We ran DFT-HSE06 on O<sub>6</sub>ScY<sub>3</sub> (R-3) ((10-10) biaxial strain, ε<sub>∥</sub> = +2.25%, ε<sub>⊥</sub> = 0) and found that its calculated band gap E<sub>g</sub> is 5.94 eV.
When orthorhombic-I O<sub>2</sub>Zr is calculated with EV93, the calculated band gap E<sub>g</sub> is 3.99 eV. In the lab, O2Zr (phase not stated) shows a band gap of 5.6 eV.
When ClISn (Pnma) (uniaxial strain ∥ [010]: +1%, transverse dimensions constant) is calculated with HSE06@PBE, the calculated band gap E<sub>g</sub> is 3.09 eV.
When S<sub>7</sub>Sb<sub>2</sub> (P-1) ((001) biaxial strain, ε<sub>∥</sub> = -3%, ε<sub>⊥</sub> = 0) is calculated with r²SCAN+D3(BJ), the calculated band gap E<sub>g</sub> is 1.27 eV.
We ran DFT-PBEsol on BeZnSeTe (I-4m2) and found that its calculated band gap E<sub>g</sub> is 1.54 eV.
We ran DFT-HSE06 on CuNi<sub>2</sub>Sn (Pmmn) and found that its calculated band gap E<sub>g</sub> is 0.00 eV.
We ran DFT-HSE06 on TbTe (Fm-3m) (+2% biaxial strain in the (110) plane) and found that its calculated band gap E<sub>g</sub> is 0.00 eV.
We ran DFT (LDA) on F<sub>2</sub>Mn (P4/nbm) and found that its calculated band gap E<sub>g</sub> is 2.23 eV. In experiments on F2Mn (rutile, P42/mnm), the band gap is 9.0 eV.